DFT results

1. Cd₃AsI₂Br in Pm, No. 6: HSE06 computed E_gap 1.86 eV
2. Sc₁₅N₁₇ in I4mm, No. 107: r²SCAN+rVV10 magnetization M 0.00 μB/atom
3. MoSb2O8 in P21: HSE06 computed E_gap 2.72 eV
4. Ni₃CrO₁₂Se₂ in P1̄, No. 2: r²SCAN+rVV10 maximum on-site magnetic moment 1.64 μ_B, volume magnetization μ_0M 0.00 T, magnetic energy difference ΔE = E_other − E_FM (lowest-energy other order) -19 meV per magnetic atom
5. HgLi₄TeO₆ in C2, No. 5: G0W0 with spin-orbit coupling computed E_gap 3.50 eV
6. KNb13O33 in Pmmm: PBEsol volume 15.0 Å³ per atom
7. Ga₃Y₁₅TeS₁₁ in P1, No. 1: r2SCAN volume 22.7 Å³ per atom
8. MoWTe₄ in P6̄m2, No. 187, neutral molybdenum monovacancy: r²SCAN+rVV10 vacancy-induced change in total magnetic moment 4 μ_B
9. Ti2TaC2Sb2 in R-3m, (0001) surface, slab: large: r2SCAN H adsorption energy (r2SCAN) 1.12 eV
10. MoSi7Se8S7F in P1: r²SCAN+rVV10 ΔE_f -0.66 eV/atom
11. (011̄1)-oriented W₂Ta surface in P3̄m1, No. 164: r2SCAN work function Φ 4.77 eV
12. Ti₂Sm₂O₇ in Fd3̄m, No. 227: r2SCAN (remark: 4f moments left out) magnetization M 0.00 μB/atom
13. Ni₄YB in P6/mmm, No. 191: r2SCAN incompressibility 174 GPa
14. (001)-oriented Co₉Ge₂Si surface in Immm, No. 71, slab: large: RPBE E_ad of O using RPBE 0.21 eV
15. SnAu₄Cu₂Pd₃ in R3̄m, No. 166: r²SCAN+rVV10 magnetization M 0.00 μB/atom
16. Hf₅Ca₃C₅O₃ in R3m, No. 160: r2SCAN volume 13.1 Å³ per atom